According to r2SCAN+rVV10, Cu2SiSe3(010) with a TaRu(101) overlayer has a minimum atom–atom distance between film and substrate of 2.37 Å and an interface dipole Δ of 0.122 eV. At the r2SCAN+rVV10 level, bcc W(110) with a Sr2Ru3O10(100) overlayer shows a work per unit area to separate the interface into two free surfaces of 3.31 J m⁻², a minimum atom–atom distance between film and substrate of 1.85 Å and a work function of Sr2Ru3O10 minus that of W of -0.887 eV. At the r2SCAN+rVV10 level, ScS(100) with a cubic La(100) overlayer shows a work per unit area to separate the interface into two free surfaces of 1.62 J m⁻², a minimum atom–atom distance between film and substrate of 2.89 Å and a work function of La minus that of ScS of 0.0774 eV. At the r2SCAN+rVV10 level, Sb2Te2Se(0001) with a SiC(110) [F-43m] overlayer shows a work per unit area to separate the interface into two free surfaces of 0.534 J m⁻², a minimum atom–atom distance between film and substrate of 2.14 Å and an interface dipole Δ of 0.912 eV.